Calculated properties

Q: What does r²SCAN+rVV10 and r²SCAN give for magnesium cadmium zinc selenide (Mg$_{2}$CdZn$_{2}$Se$_{5}$) (Imm2)?
A: The frequency of the strongest Raman-active phonon is 64 cm⁻¹, the percent of the area under the Raman spectrum due to the strongest band is 21, the Raman scattering efficiency S of the strongest mode is 37 ×10⁻⁹ per cm per sr, the Raman efficiency (total) is 180 ×10⁻⁹ per cm per sr and the ⟨ε$_{∞}$⟩ is 5.43.

Q: What does HSE06+SOC give for electrons in the conduction band of rubidium lutetium sulfide (RbLuS$_{2}$) (R$\bar{3}$m)?
A: The maximum S²σ/τ at 300 K is 12 ×10¹⁰ W/(m K² s), the maximum S²σ/τ at 600 K is 33 ×10¹⁰ W/(m K² s) and the maximum S²σ/τ at 900 K is 59 ×10¹⁰ W/(m K² s).